DFT results

gas-phase reaction Hf(MeCp)2Me(OMe) + H2O → Hf(MeCp)Me(OH)(OMe) + MeCpH by ωB97M(2)//PBE0-D3(BJ) (remark: not checked against measurements; the barrier from the reactants' complex may be much higher) -> activation enthalpy at 298 K (one step, from separated reactants) 90.0 kJ/mol
gas-phase reaction RhCp(CO)(SMe2) → RhCp(CO) + Me2S by r2SCAN-D4//PBE0-D3(BJ) (remark: not checked against measurements; the program warned about an electronic state; a ground state's spin is unsure) -> bond dissociation enthalpy at 298 K 183.0 kJ/mol